DFT results

## PuCuPO [P4/nmm]
r2SCAN results
formation enthalpy: -1.86 eV atom⁻¹

## MgCoF₅ [C2/c]
r2SCAN+U results
formation enthalpy: -2.83 eV atom⁻¹

## BiAsO3 [P21/c]
r2SCAN results
formation enthalpy: -1.29 eV atom⁻¹

## Sr₂MnPaS₆ [P2₁/c]
r2SCAN results
formation enthalpy: -1.83 eV atom⁻¹